Calculated properties

We ran GGA-PBEsol on Cr-site Mn (Mn_Cr) (next to 5 Cr and 7 Rh) in Cr3 Rh4 (C2/m) (16.7% Mn substitution) (remark: doubtful) and found that its density of states within about 0.4 eV of the Fermi level is 1.182 states/eV per atom, its spin polarisation near the Fermi level is -2.45 %, its net spin moment of the cell is 0.854 μB and its largest spin moment on one atom is 2.152 μB.

We ran r2SCAN meta-GGA on Ru-site Ag (Ag_Ru) in Co1 Ni1 Ru1 V1 (Pmmm) (25% Ag substitution) (remark: doubtful) and found that its density of states within about 0.4 eV of the Fermi level is 0.637 states/eV per atom, its spin polarisation near the Fermi level is -50.13 %, its net spin moment of the cell is 4.115 μB and its largest spin moment on one atom is 1.619 μB.

When a neutral Ru monovacancy (V_Ru) (site 1 of 3) in Al6 Co1 Ru5 (P4/mmm) (24 atoms per supercell) is calculated with r2SCAN+SOC, the density of states within about 0.4 eV of the Fermi level is 0.663 states/eV per atom.

When a neutral Ag vacancy in NiAgCu6 (Pm) (32-atom cell) is calculated with r2SCAN meta-GGA, the density of states within about 0.4 eV of the Fermi level is 0.446 states/eV per atom.